MnRh2Ga [Fm-3m], (110) surface, 10.6 Å film by N12 -> density of states within about 0.2 eV of the Fermi energy 0.820 states/eV per atom, spin polarization ratio near the Fermi energy 43.88 %, maximum spin magnetic moment on a single atom 3.692 μB
CrTiZrN3 [I4mm], (110) face, 4.3 Å thin film by HSE06 -> WF 2.69 eV
KAuO2 [Cmcm], (100) face, 8.7 Å thin film by WC -> electron affinity 2.66 eV
HfZrNi4Cu6 [Immm] by r²SCAN -> V/N 13.0 Å³ per atom
Ni2SnSb [Pmmn], (001) face, 13.5 Å thin film by HISS+SOC -> density of states within about 0.2 eV of the Fermi energy 0.400 states/eV per atom
CeSn3S8 [Pm-3m] by r²SCAN -> E_form -0.38 eV atom⁻¹
half-Heusler MgNiSb by optPBE-vdW -> density of states within about 0.4 eV of the Fermi energy 0.503 states/eV per atom
SiSn [Fmmm], neutral vacancy on the Sn sublattice (V(Sn)), 32-atom simulation cell by r²SCAN -> mean radial shift ⟨Δr⟩ of the defect's first neighbours (negative if inward) -0.223 Å, maximum displacement of a host atom from its unrelaxed position 0.533 Å
VMo3 [Fm-3m] by OFR2 -> computed band gap 0.00 eV
ZnPS3, Cd incorporated on the Zn sublattice (Cd(Zn)) in a sheet, 1/6 substitution by HSE06 -> computed max. energy gap near E_F 3.811 eV, computed energy of the lowest unoccupied state relative to the highest occupied state 3.811 eV
Ag4Cu [Cmcm], (100) surface, 5.9 Å film by PBEsol -> surface energy per unit area 1.20 J m-2
ZrNbNiP [P2_1/m], (010) face, 8.9 Å thin film by HSE06 -> WF 3.69 eV
Sr2Ca2SbBiO [I4mm], (100) face, 4.8 Å thin film by HISS+SOC -> ionisation energy 3.09 eV
In4GaAl2P7 [Imm2], neutral Ga-on-Al antisite defect (Ga(Al)) (site 1 of 2), 28-atom simulation cell by HSE06 -> mean radial shift ⟨Δr⟩ of the defect's first neighbours (negative if inward) 0.006 Å, maximum displacement of a host atom from its unrelaxed position 0.008 Å
Al4TeS3Se2 [Cm] by PBEsol -> effective mass of electrons 0.35 m_0
W2Mo13 [P-1], (100) face, 10.2 Å thin film by PBEsol -> density of states within about 0.2 eV of the Fermi energy 0.783 states/eV per atom
LaZrNi4Ga2 [P-6m2] by r²SCAN -> a-axis length 4.124 Å, unit-cell edge length c 8.769 Å
Hf2InN [R-3m], C incorporated on the N sublattice (C(N)), 1/7 substitution by HSE06 -> density of states within about 0.4 eV of the Fermi energy 0.301 states/eV per atom
ThSi2-type YSi2 [I41/amd], (110) surface, 13.8 Å film by PBEsol -> density of states within about 0.2 eV of the Fermi energy 0.467 states/eV per atom
Zn7S5Te2 [Cm] by PBEsol -> E_form -0.66 eV atom⁻¹
Nb6WRh [I4/mmm], (100) face, 4.6 Å thin film by r²SCAN -> average nearest-neighbor distance 2.618 Å, z_max − z_min of the slab's atomic positions 2.278 Å, minimum nearest-neighbour distance 2.596 Å
Co8In [I4/mmm] by HSE06 (remark: doubtful: it includes the strain energy of another functional's geometry) -> E_form 0.00 eV atom⁻¹
CaAlAsO [P6_3mc], (11-20) face, 5.8 Å thin film by sX-LDA -> electron affinity 2.98 eV
Nb5O2 [I4/mmm] by HSE06+D3(BJ) -> V/N 13.3 Å³ per atom
MgHgS2 [Pna21], (100) surface, 14.2 Å film by optB86b-vdW (remark: doubtful: it includes the strain energy of another functional's geometry) -> surface energy per unit area 0.50 J m-2
Ba2MgB2S6 [C2/m], neutral interstitial Ba (Ba(i)), 33-atom supercell, referenced to the pure elements by PET-OMat-S (machine-learned potential) -> formation enthalpy -0.20 eV
La4Pt3Ag [Pmm2], Zn incorporated on the Ag sublattice (Zn(Ag)), 1/4 substitution by r²SCAN -> a-axis length 4.011 Å, b-axis length 4.644 Å, unit-cell edge length c 11.18 Å, mean dopant–neighbour distance over the 9 closest atoms 3.088 Å, lattice volume change on a per-atom basis -0.203 %
RhZn2Ga [P2_1/m], (010) face, 4.1 Å thin film by r²SCAN -> average nearest-neighbor distance 2.510 Å, z_max − z_min of the slab's atomic positions 2.468 Å, minimum nearest-neighbour distance 2.484 Å
W2Se3Te [P-6m2], neutral Te-on-Se antisite (site 1 of 3), 36-atom cell by GW (G0W0 from r²SCAN) -> computed max. energy gap near E_F 1.164 eV, computed energy of the lowest unoccupied state relative to the highest occupied state 1.164 eV
Pt2PdAl [Fmmm], neutral Pd-on-Pt antisite defect (Pd(Pt)) (12-fold site), 32-atom simulation cell by HSEsol -> density of states within about 0.4 eV of the Fermi energy 0.413 states/eV per atom
Ni6AgS8 [R-3] by PBEsol+DMFT -> max. long-lived d moment (PM state) 0.139 μB, largest instantaneous d-shell magnetic moment 1.084 μB
Mg3RhCu2 [P-3m1], (10-10) face, 3.8 Å thin film by PET-OMAD-S (machine-learned potential) -> surface energy per unit area 1.25 J m-2